{"compound": "tetragonal BaCu2S2", "lab value": "BaCu2S2 (α, Pnma): band gap 2.3 eV", "method": "r²SCAN", "calculated bandgap energy [eV]": 0.74}
{"compound": "MgZn3Te4", "space_group": "I-42m", "system": "(001) surface", "method": "r²SCAN+rVV10", "E_surf [J/m²]": 0.52}